First-principles data

compound; space group; case; experimental value; method; remark; result
SiAs₄Se₈; F-43m, cubic; antisite Si on the As sublattice; -; DD-RSH-CAM; -; "ε(+1/0) − Ev 0.62 eV; Ec − ε(+1/0) 0.38 eV; ε(0/−1) − Ev 0.78 eV; Ec − ε(0/−1) 0.22 eV"
Li₂Ba₂SbAs; P-6m2, hexagonal; vacant As site; -; DD-RSH-CAM; -; "ε(+2/+1) − Ev 0.55 eV; Ec − ε(+2/+1) 0.90 eV; ε(+1/0) − Ev 1.42 eV; Ec − ε(+1/0) 0.02 eV"
SrAu₂O₄; I4₁/a, tetragonal; Sr self-interstitial; -; r²SCAN with HSE06 band edges; further charges may be stable; "ε(+2/0) − Ev 1.59 eV; Ec − ε(+2/0) 1.67 eV"
ilmenite LiNbO₃; -; O self-interstitial; -; r²SCAN with HSE06 band edges; -; ε(+3/+2) − Ev 1.18 eV
CdIn₄As₄S; R3m, rhombohedral; Gd dopant on a Cd site; -; r²SCAN+rVV10 with HSE06 band edges; 4f levels left out; "ε(+1/0) − Ev 0.47 eV; Ec − ε(+1/0) 0.00 eV"
CaB₄S₇; Pmn2₁, orthorhombic; B self-interstitial; -; DD-RSH-CAM; further charges may be stable; "ε(+3/+2) − Ev 0.94 eV; Ec − ε(+3/+2) 3.25 eV; ε(+2/+1) − Ev 2.03 eV; Ec − ε(+2/+1) 2.15 eV; ε(+1/−1) − Ev 2.38 eV; Ec − ε(+1/−1) 1.80 eV"
ErPO4; I41/amd; Mn on Er's site; -; r²SCAN with HSE06 band edges; 4f levels left out; "ε(+1/0) − Ev 0.65 eV; Ec − ε(+1/0) 7.43 eV"
chalcopyrite CdSnAs2; I-42d; V on Sn's site; -; HSE06; -; "ε(0/−1) − Ev 0.03 eV; Ec − ε(0/−1) 0.26 eV"
Sc4C3; I-43d; interstitial C; -; HSE06; -; "ε(−1/−2) − Ev 0.18 eV; Ec − ε(−1/−2) 0.83 eV"
SrSn₃S₄; Pm, monoclinic; H interstitial; -; HSE06; -; "ε(+1/−1) − Ev 0.55 eV; Ec − ε(+1/−1) 0.53 eV"
rhombohedral Bi₂Se₃; -; O dopant on a Se site, 6c site (0, 0, 0.21); -; HSE06; further charges may be stable; "ε(+4/0) − Ev 0.04 eV; Ec − ε(+4/0) 0.82 eV"
TbSF; P4/nmm, tetragonal; antisite S on the F sublattice; -; DD-RSH-CAM; 4f levels left out; "ε(+1/−1) − Ev 1.20 eV; Ec − ε(+1/−1) 1.43 eV"
tetragonal ZrO₂; -; Re dopant on a Zr site; -; r²SCAN with HSE06 band edges; -; "ε(+3/+2) − Ev 2.37 eV; Ec − ε(+3/+2) 3.34 eV; ε(+2/+1) − Ev 2.83 eV; Ec − ε(+2/+1) 2.87 eV; ε(+1/0) − Ev 4.05 eV; Ec − ε(+1/0) 1.66 eV"
wurtzite-stannite Cu₂ZnGeS₄; Pmn2₁, orthorhombic; Cr dopant on a Zn site; -; DD-RSH-CAM; -; "ε(0/−1) − Ev 2.21 eV; Ec − ε(0/−1) 0.10 eV"
rhombohedral perovskite LaAlO₃; -; H interstitial adjacent to a Si dopant on an Al site; -; r2SCAN; Si_Al–H_i(+2) is lower with its parts further apart; ε(+2/0) − Ev 3.23 eV
YOF; Pnma; Y vacancy; -; r²SCAN with HSE06 band edges; further charges may be stable; "ε(−2/−3) − Ev 2.15 eV; Ec − ε(−2/−3) 4.51 eV"
Ba₂CaC₆O₆N₆; R-3, rhombohedral; Mn dopant on a Ca site; -; r²SCAN with HSE06 band edges; further charges may be stable; "ε(+2/+1) − Ev 1.04 eV; Ec − ε(+2/+1) 4.98 eV; ε(+1/0) − Ev 1.76 eV; Ec − ε(+1/0) 4.27 eV"
Si; -; substitutional Sr atom; Si (Fd-3m): defect level below the conduction band = 0.28 eV (for Sr, donor); DD-RSH-CAM; -; "ε(+1/0) − Ev 0.42 eV; Ec − ε(+1/0) 0.67 eV; ε(0/−1) − Ev 0.63 eV; Ec − ε(0/−1) 0.45 eV"
Tl₃BS₃; P2₁/m, monoclinic; B self-interstitial; -; HSE06; further charges may be stable; "ε(+3/+1) − Ev 0.96 eV; Ec − ε(+3/+1) 0.80 eV; ε(+1/0) − Ev 1.31 eV; Ec − ε(+1/0) 0.45 eV; ε(0/−1) − Ev 1.41 eV; Ec − ε(0/−1) 0.34 eV"
Zn3BeSe4; P-43m; Zn vacancy; -; HSE06; further charges may be stable; ε(+2/0) − Ev 0.32 eV
alpha-FeP₄; -; Si dopant on a P site, Wyckoff position 4e at (0.49, 0.22, 0.97); -; HSE06; -; "ε(0/−1) − Ev 0.78 eV; Ec − ε(0/−1) 1.27 eV"
La₂GaN₃; C2/c, monoclinic; antisite N on the Ga sublattice; -; r²SCAN with HSE06 band edges; further charges may be stable; "ε(−2/−3) − Ev 1.58 eV; Ec − ε(−2/−3) 1.05 eV"
YVO4; Cmcm; V on Y's site; -; r²SCAN with HSE06 band edges; -; "ε(+2/+1) − Ev 1.74 eV; Ec − ε(+2/+1) 3.13 eV; ε(+1/0) − Ev 2.75 eV; Ec − ε(+1/0) 2.13 eV; ε(0/−1) − Ev 3.83 eV; Ec − ε(0/−1) 1.05 eV"
Ag₃Sn₂Si₃P₆; I-43m, cubic; vacant P site; -; DD-RSH-CAM; -; "ε(0/−1) − Ev 0.02 eV; Ec − ε(0/−1) 0.38 eV"